1. HoNiGa4 (Cmcm): DFT-r2SCAN width of hyperbolic range 0.00 eV, mean interband ε2 from 800 to 2500 nm 43
2. Ca2Pd3Ga4 (#64): DFT-r2SCAN width of hyperbolic range 0.00 eV, mean interband ε2 from 800 to 2500 nm 47
3. BaCaN (#156): r2SCAN+rVV10 width of hyperbolic range 0.50 eV, mean interband ε2 from 800 to 2500 nm 2.0
4. Y2Cu6Ga (P-3m1): DFT-r2SCAN width of hyperbolic range 0.00 eV, mean interband ε2 from 800 to 2500 nm 52
5. Y3RhCu2 (P-3m1): DFT-r2SCAN width of hyperbolic range 0.00 eV, mean interband ε2 from 800 to 2500 nm 25
6. Sm9Sb5O5 (P4/n): DFT-r2SCAN width of hyperbolic range 0.30 eV, mean interband ε2 from 800 to 2500 nm 2.7
7. Mg2Rh4Pt2B (#139): DFT-r2SCAN width of hyperbolic range 0.00 eV, mean interband ε2 from 800 to 2500 nm 55
8. Ni5Zn4 (#139): DFT-r2SCAN width of hyperbolic range 0.00 eV, mean interband ε2 from 800 to 2500 nm 62
9. YTe5 (#63): r2SCAN+rVV10 width of hyperbolic range 1.04 eV, mean interband ε2 from 800 to 2500 nm 17
10. Sr2PdGa3Sn4 (#115): DFT-r2SCAN width of hyperbolic range 0.00 eV, mean interband ε2 from 800 to 2500 nm 32
11. Mg4Cu5Zn (#123): DFT-r2SCAN width of hyperbolic range 0.00 eV, mean interband ε2 from 800 to 2500 nm 17
12. CeCoSi (P4/nmm): DFT-r2SCAN width of hyperbolic range 0.00 eV, mean interband ε2 from 800 to 2500 nm 28
13. YMgPd4In2 (#166): DFT-r2SCAN width of hyperbolic range 0.00 eV, mean interband ε2 from 800 to 2500 nm 29
14. thorium tetraboride (#127): DFT-r2SCAN width of hyperbolic range 0.00 eV, mean interband ε2 from 800 to 2500 nm 17
15. Mg2IrIn (#123): DFT-r2SCAN width of hyperbolic range 0.00 eV, mean interband ε2 from 800 to 2500 nm 39
16. ScCoNiB2 (I-4m2): DFT-r2SCAN width of hyperbolic range 0.00 eV, mean interband ε2 from 800 to 2500 nm 33
17. LaMgGa (#62): DFT-r2SCAN width of hyperbolic range 0.00 eV, mean interband ε2 from 800 to 2500 nm 41
18. Li4Tl3Sn (#139): DFT-r2SCAN width of hyperbolic range 0.00 eV, mean interband ε2 from 800 to 2500 nm 76
19. HoAl (#57): DFT-r2SCAN width of hyperbolic range 0.00 eV, mean interband ε2 from 800 to 2500 nm 42
20. Sr2CaCu9 (R-3m): DFT-r2SCAN width of hyperbolic range 0.00 eV, mean interband ε2 from 800 to 2500 nm 45
21. Pd2AuTe3 (P-3m1): DFT-r2SCAN width of hyperbolic range 0.00 eV, mean interband ε2 from 800 to 2500 nm 46
22. Sc8C3NS4 (#166): DFT-r2SCAN width of hyperbolic range 0.01 eV, mean interband ε2 from 800 to 2500 nm 0.20
23. Sr2Pt7Al12 (#174): DFT-r2SCAN width of hyperbolic range 0.00 eV, mean interband ε2 from 800 to 2500 nm 40
24. NiIr5Zn6 (#65): DFT-r2SCAN width of hyperbolic range 0.00 eV, mean interband ε2 from 800 to 2500 nm 22
25. Y4Pt2Zn (R-3m): DFT-r2SCAN width of hyperbolic range 0.00 eV, mean interband ε2 from 800 to 2500 nm 40
26. La2CuAuAl6 (P4mm): DFT-r2SCAN width of hyperbolic range 0.00 eV, mean interband ε2 from 800 to 2500 nm 38
27. Cu2PdGe (#119): DFT-r2SCAN width of hyperbolic range 0.00 eV, mean interband ε2 from 800 to 2500 nm 30
28. Y4Sb2PTe (#10): r2SCAN+rVV10 width of hyperbolic range 0.00 eV, mean interband ε2 from 800 to 2500 nm 3.0
29. La3Ni2In3 (#189): DFT-r2SCAN width of hyperbolic range 0.00 eV, mean interband ε2 from 800 to 2500 nm 40
30. AgGeTeSe (P4mm): r2SCAN+rVV10 width of hyperbolic range 1.33 eV, mean interband ε2 from 800 to 2500 nm 14
31. ScRuSb2 (#129): DFT-r2SCAN width of hyperbolic range 0.00 eV, mean interband ε2 from 800 to 2500 nm 40
32. Ca2Pd4InSn3 (#115): DFT-r2SCAN width of hyperbolic range 0.00 eV, mean interband ε2 from 800 to 2500 nm 34